Calculations on orthorhombic AlB4Co2Fe2 (Immm, #71) with r2SCAN yield a V/N of 8.5 A^3/atom.
With r2SCAN, we obtain for monoclinic HfO6Si2 (C2/c, #15) a V/N of 12.7 A^3/atom.
Calculations on La2YGa3Al2O12 (I41/acd) with r2SCAN yield a V/N of 11.9 A^3/atom.
With r2SCAN, we obtain for monoclinic BiPt5Se3 (Pc, #7) a V/N of 19.8 A^3/atom.